| Compound | Space group | System | Method | Result | observed |
|---|---|---|---|---|---|
| GaIrO4 | Cmmm | no spin | r2SCAN | enthalpy of formation -1.31 eV/atom | - |
| BaFe₂O₄ | P6₃22, no. 182 | - | r2SCAN | mass per unit volume 4.63 g/cm³; energy of cohesion 5.40 eV/atom | BaFe2O4 (hexagonal, P63/mmc): density 4.78 g/cm³ (298 K, X-ray) |
| KLi₂PS₄ | I4̄2m, no. 121 | - | DD-r2SCANH | bandgap difference (lowest direct − fundamental, DD-r2SCANH) 0.00 eV | - |
| Sm₃Bi₅ | I4/mmm, no. 139 | - | the free ion's multiplets | effective magnetic moment of the free f ion at room temperature 1.6 Bohr magnetons | - |
| TiTaOs₂ | Pmma, no. 51 | - | PBE | mass per unit volume 16.30 g/cm³; energy above the convex hull of competing phases 11 meV atom⁻¹; energy of cohesion 8.03 eV/atom; density of states at the Fermi level 0.61 per eV per atom | - |
| SnIBr | Pnma, no. 62 | - | r2SCAN+rVV10 | V/N 34.2 Å³/atom | - |
| InBr | P3̄m1, no. 164 | - | r2SCAN+rVV10 | mass per unit volume 4.92 g/cm³; energy above the convex hull of competing phases 111 meV atom⁻¹; energy of cohesion 2.69 eV/atom | InBr (orthorhombic, Cmcm): density 4.96 g/cm³ |
| LiCa₂Ag | Fm3̄m, no. 225 | - | r2SCAN | enthalpy of formation -0.13 eV/atom | - |
| U₃IrPt₂Sn₃ | P6̄2m, no. 189 | - | PBE | V/N 22.0 Å³/atom | - |
| NaLu2PS2 | R-3m | - | r2SCAN+rVV10 | total magnetic moment per atom 0.00 μB/atom | - |
| CrSbSe₃ | Pnma, no. 62 | - | r2SCAN | mass per unit volume 5.62 g/cm³; energy above the convex hull of competing phases -21 meV atom⁻¹; energy of cohesion 3.30 eV/atom | - |
| TiSCl | Pmmn, no. 59 | - | HSE06+D3 | computed VBM–CBM gap 1.29 eV | - |
| TiO₂ | C2/m, no. 12 | - | PBE | mass per unit volume 3.45 g/cm³; energy above the convex hull of competing phases 21 meV atom⁻¹; energy of cohesion 6.88 eV/atom | TiO2 (tetragonal): density 4.25 g/cm³ (theoretical (fully dense)), cohesive energy 1905 kJ/mol (atomization energy at 0 K) |
| Cs₃Co₂Fe₂O₈ | P1, no. 1 | - | r2SCAN+U | mass per unit volume 4.40 g/cm³ | - |
| Na₃GaGeO₅ | Pna2₁, no. 33 | - | r2SCANh | computed VBM–CBM gap 4.23 eV | - |
| Co₃O₅ | P1̄, no. 2 | - | PBE+U | largest atom-resolved magnetic moment 0.29 Bohr magnetons; magnetisation μ0M 0.00 T; lowest energy among non-FM spin configurations, referenced to FM -37 meV per magnetic atom | - |